Fe4Ni5Zn (space group Pmmm) by r²SCAN -> elongation of the equilibrium morphology 1.04, flatness of the Wulff polyhedron 1.08, average surface energy of the equilibrium crystal shape 2.20 J/m^2, 5 nm particle formation energy 0.085 eV per atom, degree of sphericity of the equilibrium crystal habit 0.93
FeCoSi (space group Pnma, #62) by r²SCAN -> elongation of the equilibrium morphology 1.021, flatness of the Wulff polyhedron 1.08, Wulff area ratio A$_{hkl}$/A$_{total}$ for the dominant form 19 %, average surface energy of the equilibrium crystal shape 1.86 J/m^2, 5 nm particle formation energy -0.099 eV per atom, degree of sphericity of the equilibrium crystal habit 0.96
BiOSe (space group I4/mmm) by r²SCAN+rVV10 -> elongation of the equilibrium morphology 1, flatness of the Wulff polyhedron 1.13, Wulff area ratio A$_{hkl}$/A$_{total}$ for the dominant form 38 %, average surface energy of the equilibrium crystal shape 0.52 J/m^2, 5 nm particle formation energy -0.800 eV per atom, degree of sphericity of the equilibrium crystal habit 0.95
Ti$_{2}$NbMo$_{2}$ (space group R$\bar{3}$m, #166) by r²SCAN -> elongation of the equilibrium morphology 1.01, flatness of the Wulff polyhedron 1, average surface energy of the equilibrium crystal shape 2.466 J/m^2, 5 nm particle formation energy 0.207 eV per atom, degree of sphericity of the equilibrium crystal habit 0.97
Sc$_{3}$N$_{2}$ (space group R$\bar{3}$m, #166) by r²SCAN -> elongation of the equilibrium morphology 1, flatness of the Wulff polyhedron 1.18, average surface energy of the equilibrium crystal shape 1.337 J/m^2, 5 nm particle formation energy -1.571 eV per atom
ZrTaC$_{2}$ (space group R$\bar{3}$m, #166) by r²SCAN -> elongation of the equilibrium morphology 1.01, flatness of the Wulff polyhedron 1, Wulff area ratio A$_{hkl}$/A$_{total}$ for the dominant form 100 %, average surface energy of the equilibrium crystal shape 1.665 J/m^2, 5 nm particle formation energy -0.712 eV per atom, degree of sphericity of the equilibrium crystal habit 0.81
Zr$_{2}$Ru$_{5}$Si$_{3}$ (space group Cmc2$_{1}$, #36) by r²SCAN -> elongation of the equilibrium morphology 1.05, flatness of the Wulff polyhedron 1.04, Wulff area ratio A$_{hkl}$/A$_{total}$ for the dominant form 17 %, average surface energy of the equilibrium crystal shape 2.31 J/m^2, 5 nm particle formation energy -0.472 eV per atom, degree of sphericity of the equilibrium crystal habit 0.97
Ba2CaCu2HgO6 (space group P4/mmm) by r²SCAN -> elongation of the equilibrium morphology 1.1, flatness of the Wulff polyhedron 1, average surface energy of the equilibrium crystal shape 0.864 J/m^2, 5 nm particle formation energy -1.779 eV per atom
HgAs$_{2}$ (space group P$\bar{3}$m1, #164) by r²SCAN+rVV10 -> elongation of the equilibrium morphology 1, flatness of the Wulff polyhedron 2.06, Wulff area ratio A$_{hkl}$/A$_{total}$ for the dominant form 40 %, average surface energy of the equilibrium crystal shape 0.32 J/m^2, 5 nm particle formation energy 0.113 eV per atom
MgZrNi$_{4}$ (space group F$\bar{4}$3m, #216) by r²SCAN -> elongation of the equilibrium morphology 1, flatness of the Wulff polyhedron 1, average surface energy of the equilibrium crystal shape 2.135 J/m^2, 5 nm particle formation energy -0.170 eV per atom, degree of sphericity of the equilibrium crystal habit 0.98
Zr$_{4}$AlN$_{2}$ (space group Cmcm, #63) by r²SCAN -> elongation of the equilibrium morphology 1.07, flatness of the Wulff polyhedron 1.02, Wulff area ratio A$_{hkl}$/A$_{total}$ for the dominant form 34.4 %, average surface energy of the equilibrium crystal shape 1.89 J/m^2, 5 nm particle formation energy -1.048 eV per atom, degree of sphericity of the equilibrium crystal habit 0.94
ilmenite CdSnO3 (space group R-3) by r²SCAN -> elongation of the equilibrium morphology 1, flatness of the Wulff polyhedron 1.82, Wulff area ratio A$_{hkl}$/A$_{total}$ for the dominant form 24 %, average surface energy of the equilibrium crystal shape 1.06 J/m^2, 5 nm particle formation energy -1.529 eV per atom, degree of sphericity of the equilibrium crystal habit 0.895
Sc3Te (space group Cmcm) by r²SCAN+rVV10 -> elongation of the equilibrium morphology 1.04, flatness of the Wulff polyhedron 1.07, Wulff area ratio A$_{hkl}$/A$_{total}$ for the dominant form 36 %, average surface energy of the equilibrium crystal shape 1.152 J/m^2, 5 nm particle formation energy -0.485 eV per atom, degree of sphericity of the equilibrium crystal habit 0.95
Bi2Nb3S6 (space group P63/mcm) by r²SCAN (remark: with most of the surface rearranged) -> elongation of the equilibrium morphology 1, flatness of the Wulff polyhedron 2.08, average surface energy of the equilibrium crystal shape 0.66 J/m^2, 5 nm particle formation energy -0.923 eV per atom
Sc$_{3}$GeTe$_{2}$ (space group Fddd, #70) by r²SCAN+rVV10 -> elongation of the equilibrium morphology 1.01, flatness of the Wulff polyhedron 1.01, Wulff area ratio A$_{hkl}$/A$_{total}$ for the dominant form 66 %, average surface energy of the equilibrium crystal shape 0.73 J/m^2, 5 nm particle formation energy -1.123 eV per atom, degree of sphericity of the equilibrium crystal habit 0.81
Hf3SiO8 (space group I-42m) by r²SCAN -> elongation of the equilibrium morphology 1, flatness of the Wulff polyhedron 1.08, Wulff area ratio A$_{hkl}$/A$_{total}$ for the dominant form 29 %, average surface energy of the equilibrium crystal shape 1.60 J/m^2, 5 nm particle formation energy -3.436 eV per atom, degree of sphericity of the equilibrium crystal habit 0.95